Calculated properties

amorphous Ga-Zn-O with Ga:Zn = 2:1, O atom (bonded to 1 Ga and 2 Zn; to 1 Ga and 3 Zn without the defect; 2.95 Å from the defect) at an O vacancy (charge +2; the missing O was bonded to 2 Ga and 1 Zn; nearest metals Zn at 2.4 Å, Ga at 2.5 Å, Ga at 2.8 Å, Ga at 2.9 Å and Zn at 3.3 Å); LAK on r²SCAN geometries (remark: such values missed their lab check; a learned potential made the glass); C_Q (e²qQ/h) of ¹⁷O 4.38 MHz
amorphous mixed oxide of indium, gallium and zinc in the atomic proportions 3:2:1, O atom (bonded to 3 Ga; 3.52 Å from the defect) at an O vacancy holding two H (charge +2; as one H on metal and a hydroxyl; the missing O was bonded to 1 In, 1 Ga and 1 Zn; nearest metals Zn at 1.9 Å, Ga at 1.9 Å, In at 2.3 Å, Ga at 3.3 Å and In at 3.7 Å); HSE06 on r²SCAN geometries (remark: such values missed their lab check; a learned potential made the glass); C_Q (e²qQ/h) of ¹⁷O 5.98 MHz
amorphous In-Ga-O with In:Ga = 3:1, O atom (bonded to 4 In at 2.17 to 2.25 Å), pristine structure from quench run 7; r²SCAN with semicore states (remark: such values missed their lab check; a learned potential made the glass; the sign means little, as η is near 1); C_Q (e²qQ/h) of ¹⁷O 1.45 MHz
amorphous mixed oxide of indium, gallium and zinc in the atomic proportions 1:4:1, O atom (bonded to 1 In, 1 Ga and 1 Zn; 3.31 Å from the defect) at an O vacancy holding one H (charge +1; as H on metal; the missing O was bonded to 1 In, 1 Ga and 1 Zn; nearest metals Ga at 1.9 Å, In at 2.2 Å, Zn at 2.2 Å, Ga at 3.4 Å and Ga at 3.6 Å); LAK on r²SCAN geometries (remark: such values missed their lab check; a learned potential made the glass); C_Q (e²qQ/h) of ¹⁷O 5.55 MHz
amorphous mixed oxide of indium, gallium and zinc in the atomic proportions 4:1:1, O atom (bonded to 2 In and 1 Ga; 3.29 Å from the defect) at an O vacancy (charge 0; the missing O was bonded to 3 In; nearest metals In at 1.5 Å, In at 2.3 Å, In at 2.8 Å, In at 3.8 Å and In at 3.9 Å); LAK on r²SCAN geometries (remark: such values missed their lab check; a learned potential made the glass; includes a lasting rearrangement of the glass); C_Q (e²qQ/h) of ¹⁷O 5.11 MHz
glassy Ga₂O₃, O atom (bonded to 3 Ga; 2.84 Å from the defect) at an O vacancy holding two H (charge +2; as one H on metal and a hydroxyl; the missing O was bonded to 3 Ga; nearest metals Ga at 1.7 Å, Ga at 2.1 Å, Ga at 2.9 Å, Ga at 3.3 Å and Ga at 3.4 Å); DFT (r2SCAN) (remark: such values missed their lab check; a learned potential made the glass); C_Q (e²qQ/h) of ¹⁷O 6.56 MHz; asymmetry parameter of the nuclear quadrupole interaction 0.17
amorphous In-Ga oxide (In:Ga = 1:5), O atom (bonded to 1 In and 2 Ga; 3.80 Å from the defect) at interstitial H (charge +1; as a hydroxyl; nearest metals Ga at 2.2 Å, Ga at 2.5 Å, In at 2.6 Å, Ga at 2.8 Å and Ga at 3.0 Å); HSE06 on r²SCAN geometries (remark: such values missed their lab check; a learned potential made the glass); C_Q (e²qQ/h) of ¹⁷O 6.99 MHz
amorphous InGaZnO4 of low density (5.53 g/cm³), O atom (bonded to 3 In and 1 Zn; 2.91 Å from the defect) at an O vacancy with one H 3.2 Å away (charge -1; as H on metal; the missing O was bonded to 3 In and 1 Ga; the metals nearest to the vacant site are Zn at 1.4 Å, In at 1.8 Å, In at 2.3 Å, Ga at 3.0 Å and Ga at 3.5 Å); DFT (r2SCAN) (remark: such values missed their lab check; a learned potential made the glass; metals trap two of the electrons, and in HSE06 such forms are almost never as stable as charge +1; includes a lasting rearrangement of the glass); C_Q (e²qQ/h) of ¹⁷O 3.55 MHz; asymmetry parameter of the nuclear quadrupole interaction 0.24
amorphous mixed oxide of indium, gallium and zinc in the atomic proportions 2:3:1, O atom (bonded to 2 In, 1 Ga and 1 Zn; 3.49 Å from the defect) at an O vacancy holding one H (charge +1; as H on metal; the missing O was bonded to 2 Ga and 1 Zn; nearest metals Ga at 1.7 Å, Ga at 1.7 Å, Zn at 2.6 Å, Ga at 3.5 Å and Zn at 3.5 Å); LAK on r²SCAN geometries (remark: such values missed their lab check; a learned potential made the glass; includes a lasting rearrangement of the glass); C_Q (e²qQ/h) of ¹⁷O -0.84 MHz
amorphous In-Zn-O with In:Zn = 2:1, O atom (bonded to 3 In and 1 Zn; 3.40 Å from the defect) at interstitial H (charge -1; as a hydroxyl; nearest metals Zn at 2.4 Å, Zn at 2.5 Å, In at 2.7 Å, In at 2.8 Å and In at 3.0 Å); HSE06 on r²SCAN geometries (remark: such values missed their lab check; a learned potential made the glass; metals trap two of the electrons, and in HSE06 such forms are almost never as stable as charge +1; includes a lasting rearrangement of the glass); C_Q (e²qQ/h) of ¹⁷O 2.89 MHz
amorphous In-Ga-O with In:Ga = 1:2, O atom (bonded to 2 Ga; 3.21 Å from the defect) at an O vacancy (charge +2; the missing O was bonded to 1 In and 2 Ga; nearest metals In at 2.1 Å, Ga at 2.2 Å, Ga at 2.4 Å, Ga at 3.0 Å and Ga at 3.7 Å); LAK on r²SCAN geometries (remark: such values missed their lab check; a learned potential made the glass; includes a lasting rearrangement of the glass); C_Q (e²qQ/h) of ¹⁷O -5.72 MHz
amorphous mixed oxide of indium, gallium and zinc in the atomic proportions 1:2:1, O atom (bonded to 1 Ga and 2 Zn; to 2 Ga and 2 Zn without the defect; 2.65 Å from the defect) at an O vacancy (charge +2; the missing O was bonded to 2 Ga and 1 Zn; nearest metals Ga at 1.9 Å, Zn at 2.3 Å, Ga at 2.6 Å, Zn at 3.2 Å and Zn at 3.2 Å); LAK on r²SCAN geometries (remark: such values missed their lab check; a learned potential made the glass; the sign means little, as η is near 1); C_Q (e²qQ/h) of ¹⁷O -4.18 MHz
amorphous In-Ga-O with In:Ga = 2:1, O atom (bonded to 4 In; 3.43 Å from the defect) at an O vacancy (charge 0; the missing O was bonded to 4 In; nearest metals In at 1.8 Å, In at 1.9 Å, In at 2.4 Å, In at 2.5 Å and Ga at 3.5 Å); LAK on r²SCAN geometries (remark: such values missed their lab check; a learned potential made the glass); C_Q (e²qQ/h) of ¹⁷O 2.91 MHz
amorphous mixed oxide of indium, gallium and zinc in the atomic proportions 1:3:2, O atom (bonded to 1 In and 2 Ga; 3.75 Å from the defect) at an O vacancy (charge +2; the missing O was bonded to 1 In and 2 Ga; nearest metals In at 2.2 Å, Ga at 2.4 Å, Ga at 2.8 Å, Ga at 2.9 Å and Zn at 3.0 Å); DFT (r2SCAN) (remark: such values missed their lab check; a learned potential made the glass); C_Q (e²qQ/h) of ¹⁷O 5.36 MHz; asymmetry parameter of the nuclear quadrupole interaction 0.72
amorphous mixed oxide of indium, gallium and zinc in the atomic proportions 2:1:1, O atom (bonded to 1 In, 1 Ga and 2 Zn; 3.17 Å from the defect) at an O vacancy holding one H (charge +1; as H on metal; the missing O was bonded to 1 In and 2 Ga; nearest metals Ga at 1.7 Å, Ga at 2.2 Å, In at 2.3 Å, In at 3.0 Å and Zn at 3.4 Å); DFT (r2SCAN) (remark: such values missed their lab check; a learned potential made the glass); C_Q (e²qQ/h) of ¹⁷O 3.52 MHz; asymmetry parameter of the nuclear quadrupole interaction 0.65
amorphous In-Ga-Zn oxide (In:Ga:Zn = 3:1:1), O atom (bonded to 1 In and 3 Zn; 2.17 Å from the defect) at interstitial H (charge -1; as a hydroxyl; nearest metals Zn at 2.4 Å, Zn at 2.7 Å, In at 2.7 Å, In at 2.9 Å and In at 2.9 Å); HSE06 on r²SCAN geometries (remark: such values missed their lab check; a learned potential made the glass; metals trap two of the electrons, and in HSE06 such forms are almost never as stable as charge +1; includes a lasting rearrangement of the glass; the sign means little, as η is near 1); C_Q (e²qQ/h) of ¹⁷O -1.13 MHz